ErHO (F-43m, #216) by r2SCAN meta-GGA => formation energy per atom -2.6 eV atom⁻¹
intermetallic ZrRhGa2 (Cmcm, #63) by r2SCAN meta-GGA => formation energy per atom -0.8 eV atom⁻¹